Formula & Case & Method & Remark & Result \\
\hline
•Si≡N3 defect near the interface of Si$_3$N$_4$ on polar-face Al$_{0.25}$Ga$_{0.75}$N & depth 1.0 Å in a-Si$_3$N$_4$ from interface 2 with the N face (000$\bar{1}$) of Al$_{0.25}$Ga$_{0.75}$N & HISS & one site in one model; the same calculation in HSE06 missed its lab check & +1/0 trap level above the Al$_{0.25}$Ga$_{0.75}$N valence band edge 3.58 eV; 0/-1 trap level above the Al$_{0.25}$Ga$_{0.75}$N valence band edge 4.03 eV \\
oxygen vacancy near the Al$_2$O$_3$/Al$_{0.25}$Ga$_{0.75}$N(0001) interface & 3.9 Å deep in a-Al$_2$O$_3$ on N-face Al$_{0.25}$Ga$_{0.75}$N (000$\bar{1}$), interface 2, 4 Al neighbours & r²SCAN & one site in one model; one charge is only metastable; the glass itself may hold the carrier; a lower structure may be missing; the same calculation in HSE06 missed its lab check & +2/+1 trap level above the Al$_{0.25}$Ga$_{0.75}$N valence band edge 3.82 eV; +2/0 trap level above the Al$_{0.25}$Ga$_{0.75}$N valence band edge 3.29 eV \\